First-principles data

- KNa2P in Pmmn, biaxial ε∥ = -0.75%, (001) plane: HSE06 lowest optical phonon frequency at Γ (imaginary shown as negative) 51.33 1/cm
- GeSi4Sn in Imm2: GFN1-xTB (tight binding) lowest optical phonon frequency at Γ (imaginary shown as negative) 51.69 1/cm
- TiO2-II in Pbcn, -1.2% uniaxial strain along [010]: r2SCAN lowest optical phonon frequency at Γ (imaginary shown as negative) 148.3 1/cm, average electronic part of the relative permittivity 6.724, zero-frequency electronic refractive index (directional average) 2.593 [experiment: unstrained TiO2 (phase not stated): refractive index = 2.7; unstrained TiO2 (rutile, P42/mnm): electronic permittivity = 7]
- KMg4Sr in F-43m: MACE-MPA-0 (machine-learned potential) lowest optical phonon frequency at Γ (imaginary shown as negative) 89.82 1/cm
- Au2IrRu in I-4m2: HSE12s lowest optical phonon frequency at Γ (imaginary shown as negative) 123.5 1/cm
- As2Ge2S5 in P-3m1: r2SCAN+rVV10 lowest optical phonon frequency at Γ (imaginary shown as negative) -104.0 1/cm
- Cl6Cu2Sn in R3, biaxial ε∥ = -1.5%, (0001) plane: rVV10 lowest optical phonon frequency at Γ (imaginary shown as negative) 62.14 1/cm
- HfMgN4Sc2 in P2/m, uniaxial strain ∥ [100]: +2%: PBEsol lowest optical phonon frequency at Γ (imaginary shown as negative) 119.0 1/cm
- chalcopyrite AgFeSe2 in I-42d: HSE06 lowest optical phonon frequency at Γ (imaginary shown as negative) 32.53 1/cm
- MgNa2S4Si in I-42m: LDA+SOC lowest optical phonon frequency at Γ (imaginary shown as negative) 86.61 1/cm
- I6MgRbSb in P312, at 6 GPa: r2SCAN lowest optical phonon frequency at Γ (imaginary shown as negative) -34.52 1/cm, average electronic part of the relative permittivity 5.199, zero-frequency electronic refractive index (directional average) 2.280, ne − no -0.114
- Al3PtRhRu in Amm2: HSE06 lowest optical phonon frequency at Γ (imaginary shown as negative) 79.55 1/cm
- As2Cd3PRbZn in Pmm2: PET-OMAD-S (machine-learned potential) lowest optical phonon frequency at Γ (imaginary shown as negative) -56.19 1/cm
- NiRuSr in Imma: r2SCAN lowest optical phonon frequency at Γ (imaginary shown as negative) 43.03 1/cm
- GeHg2Sb4Si in I-4: MACE-MPA-0 (machine-learned potential) lowest optical phonon frequency at Γ (imaginary shown as negative) 20.90 1/cm
- Y2Ge2O7 in C2/m, -1% biaxial strain in the (001) plane: HSE06 (remark: doubtful: two programs disagree under PBEsol) lowest optical phonon frequency at Γ (imaginary shown as negative) 62.27 1/cm